First-principles data

At the DFT (r2SCAN) level, an O vacancy with added H near the interface of amorphous Al2O3 on amorphous InGa3Zn2O8 (1.1 Å into the amorphous InGa3Zn2O8 from interface 1) (remark: one site in one model; a lower structure may be missing; the passivant doesn't stay bonded at the defect; includes a wider rearrangement of the stack; an unsure charge correction; not checked against measurements) shows an E_bind (> 0 if bound) relative to interstitial H 5.5 Å into amorphous InGa3Zn2O8, E_F at VBM (a-InGa3Zn2O8) of 0.12 eV, an E_b (positive if bound) vs. interstitial H 5.5 Å into amorphous InGa3Zn2O8, E_F at mid-gap of amorphous InGa3Zn2O8 of 0.12 eV and an E_bind (> 0 if bound) relative to interstitial H 5.5 Å into amorphous InGa3Zn2O8, E_F at CBM (a-InGa3Zn2O8) of 0.12 eV.